We ran transition-state theory on HSE06-D3(BJ)//r2SCAN+rVV10 with a CCSD(T) cluster correction on the etch step (*O)SiF3 + HF(g) + HF(g) → *OH + HF(g) + SiF4(g) (HF breaking the last Si-O back bond, with a second HF as the proton's relay; once the site has reacted with 1 HF) on amorphous SiO2 slab carrying 4.1 F atoms per nm² of surface (initial coordination shell of the reacting Si: 3 F at 1.56, 1.57 and 1.57 Å plus 1 O at 1.61 Å, scissile bond 1.61 Å, supercell area 1.45 nm²) (remark: r2SCAN+rVV10 missed its lab check on barriers; one patch of a glass that a learned potential made; one site of one small amorphous model; the surface is metastable, as it has a lower form) and found that its log10 k (k in s⁻¹, reaction from the adsorbed state, 25 °C) is -4.2, its log10 k (k in s⁻¹, reaction from the adsorbed state, 250 °C) is 2.3 and its log10 k (k in s⁻¹, reaction from the adsorbed state, 600 °C) is 5.7.
When the etch step *Ga + *OH + HF(g) + HF(g) → *Ga-F + HF(g) + H2O(g) (HF turning OH into H2O, with a second HF as the proton's relay) on (10-10)-oriented GaN with one Ga–OH bond per surface Ga and one N–H bond per surface N (0.99 nm² slab model) is calculated with transition-state theory on rev-vdW-DF2//r2SCAN+rVV10 (remark: not checked against measurements; a higher saddle may lie on the way; the products lie above the transition state; the saddle covers only a later part of the step), the log10 of the barrier-crossing rate constant in s⁻¹ from the path's initial state at 25 °C is 9.3, the log10 of the barrier-crossing rate constant in s⁻¹ from the path's initial state at 250 °C is 10.5 and the log10 of the barrier-crossing rate constant in s⁻¹ from the path's initial state at 600 °C is 11.1.
When the ligand transfer O* + Hacac → O-H* + acac*, which hands acac to a top In atom (originally bonded to 5 O) on clean In2O3(111) surface of the bixbyite phase (A = 1.78 nm² per surface cell) is calculated with transition-state theory on r2SCAN+rVV10 (remark: not checked against measurements), the log10 of the surface reaction rate constant in s⁻¹ at 150 °C, from the adsorbed state is 10.9, the log10 of the surface reaction rate constant in s⁻¹ at 250 °C, from the adsorbed state is 11.3 and the log10 of the surface reaction rate constant in s⁻¹ at 350 °C, from the adsorbed state is 11.6.
We ran transition-state theory on HSE06-D3(BJ)//r2SCAN+rVV10 on the reaction SiH3CH3(g) → SiH3* + CH3* (dissociative adsorption) at two neighbouring atoms of a step's edge (bare Si and bare Si) on Si(001)-(2×1) with SB steps lacking rebonded edge atoms and H passivation away from the reaction site (lateral cell area of 4.73 nm²) (remark: r2SCAN+rVV10 missed its lab check on barriers; a spin crossing wasn't calculated) and found that its log10 of the surface reaction rate constant in s⁻¹, starting from the adsorbed state, at 800 °C is 6.3 and its log10 of the surface reaction rate constant in s⁻¹, starting from the adsorbed state, at 1000 °C is 7.1.
We ran transition-state theory on r2SCAN+rVV10 on the reaction BCl3 → BCl2* + Cl* (dissociative adsorption) on bare Rh(111) (0.99 nm² cell) (remark: this method missed its lab check on barriers; r2SCAN+rVV10's magnetism here may be an artefact) and found that its log10 of the surface reaction rate constant in s⁻¹, starting from the adsorbed state, at 100 °C is 11.9.
We ran transition-state theory on r2SCAN+rVV10 on the reaction SiH3CH3(g) → SiH2CH3* + H* (dissociative adsorption) at the two atoms of one dimer (bare Si and bare Si) on clean Si0.5Ge0.5(001)-(2×1) strained to Si (−2.0%) (lateral cell area of 2.36 nm²) (remark: this method missed its lab check on barriers; one random arrangement of the alloy) and found that its log10 of the surface reaction rate constant in s⁻¹, starting from the adsorbed state, at 800 °C is 10.6 and its log10 of the surface reaction rate constant in s⁻¹, starting from the adsorbed state, at 1000 °C is 10.8.
When the reaction Cl* + H* → HCl(g) (recombinative desorption) at neighbouring atoms of two dimers in one row (Si-Cl and Si-H) on H-passivated Si(001)-2×1, except at the reaction site, with a single subsurface Sn atom just below that site (lateral cell area of 2.36 nm²) is calculated with transition-state theory on HSE06-D3(BJ)//r2SCAN+rVV10 (remark: r2SCAN+rVV10 missed its lab check on barriers; a lower path may exist; the products lie above the transition state), the log10 of the rate constant in s⁻¹ at 400 °C is -7.7, the log10 of the rate constant in s⁻¹ at 600 °C is -2.7, the log10 of the rate constant in s⁻¹ at 800 °C is 0.4 and the log10 of the rate constant in s⁻¹ at 1000 °C is 2.6.
We ran transition-state theory on r2SCAN+rVV10 on the reaction SiH2Cl2(g) → SiH2Cl* + Cl* (dissociative adsorption) at the two atoms of one dimer (bare Si and bare Si) on Si(001)-(2×1) with spectator H adatoms and a single Sb atom in the closest equivalent top-layer site without a direct bond to the reaction site (Sb not H-terminated, 2.36 nm² slab cell) (remark: this method missed its lab check on barriers) and found that its log10 of the surface reaction rate constant in s⁻¹, starting from the adsorbed state, at 800 °C is 11.6 and its log10 of the surface reaction rate constant in s⁻¹, starting from the adsorbed state, at 1000 °C is 11.7.